Computed values

Formula & Space group & Method & Result \\
\hline
monoclinic Ba-Sn-Bi compound Ba₄Sn₂Bi₅ & P2/m & r²SCAN+rVV10 & resistivity times mean free path along worst axis 45.8 ×10⁻¹⁶ Ω m² \\
MnTi2O4 & I41/a & HSE06 hybrid DFT & sizes of the largest moments within atomic spheres (Mn) 4.08 μB; sizes of the largest moments within atomic spheres (Ti) 0.67 μB \\
triclinic strontium silver neptunium bromide (SrAg₂NpBr₈) & P-1 & r²SCAN+rVV10 & site moments (Np) 2.98 μB \\
triclinic TcCr₂AsO₆ & P1 & r²SCAN+U & mean Bader charge (Cr) 1.70 e; mean Bader charge (Tc) 2.01 e; mean Bader charge (As) 1.77 e; mean Bader charge (O) -1.20 e \\
monoclinic praseodymium neodymium promethium nitride (Pr₂NdPmN₄) & P2/m & r2SCAN meta-GGA & electron density of states mass 0.34 m_e; effective density of conduction states at 300 K 5e+18 per cm³; distance to the next conduction band 0.00 eV; hole mass 0.48 m_e; hole density of states mass 1.3 m_e; effective density of valence states at 300 K 3.5e+19 per cm³ \\
KAgTeI6 & P312 & r²SCAN+rVV10 & electrons per atom (filled shells, K 3p) 6.0; band centre from the valence band top (filled shells, K 3p) -13.32 eV; electrons per atom (filled shells, Ag 4d) 9.9; band centre from the valence band top (filled shells, Ag 4d) -2.56 eV; electrons per atom (filled shells, Te 5s) 2.0; band centre from the valence band top (filled shells, Te 5s) -11.82 eV \\
tetragonal barium tantalum niobium oxide (Ba₂TaNb₄O₉) & P4/mmm & r2SCAN meta-GGA & bulk modulus 194 GPa \\
V8Rh & I4/mmm & r2SCAN meta-GGA & permittivity at 633 nm (ε1) -5.0; permittivity at 633 nm (ε2) 28 \\
tetragonal gold tin germanide (Au₅SnGe) & P4/mmm & r2SCAN meta-GGA & interband ε2 (3 eV) 13; interband ε2 (5 eV) 4.8 \\
triclinic Ti₃Mn₅Ca₇SrO₂₃ & P1 & r²SCAN+U & states at the Fermi level 0.044 per eV per atom \\
orthorhombic Ag-Au-Ga compound Ag₅Au₆Ga & Cmmm & r2SCAN meta-GGA & states at the Fermi level 0.30 per eV per atom \\
monoclinic sodium magnesium ruthenium oxide (Na₃Mg₂RuO₆) & C2/m & r2SCAN meta-GGA & shear modulus 77.7 GPa; Young's modulus 189 GPa; Poisson ratio 0.22; density 4.09 g/cm³; hydrostatic bulk modulus 111 GPa; universal anisotropy index 0.23 \\
ScNi2Zn3 & P6/mmm & r2SCAN meta-GGA & field gradient Vzz (Sc) 5.79 ×10²¹ V/m²; field gradient's asymmetry (Sc) 0.00; quadrupole coupling size (Sc) 30.8 MHz; highest NQR line (Sc) 6.60 MHz; field gradient Vzz (Ni) 2.29 ×10²¹ V/m²; field gradient's asymmetry (Ni) 0.00 \\
Cu2HgSnS4 & I-42m & r2SCAN meta-GGA & mean Bader charge (Cu) 0.55 e; mean Bader charge (Hg) 0.56 e; mean Bader charge (Sn) 1.51 e; mean Bader charge (S) -0.79 e \\
monoclinic Sc-Zr-Zn compound ScZr₃Zn₆ & P2₁/m & r2SCAN meta-GGA & mean Bader charge (Sc) 1.43 e; mean Bader charge (Zr) 1.12 e; mean Bader charge (Zn) -0.80 e \\
triclinic C₁₁H₈Cl₄N₃ORe & P-1 & r²SCAN+rVV10 shifted to the HSE06 gap & computed onset above band gap 0.06 eV; onset of direct absorption at 10 per μm 2.09 eV; efficiency of an ideal solar cell 0.5 μm thick by direct absorption 20.9 % \\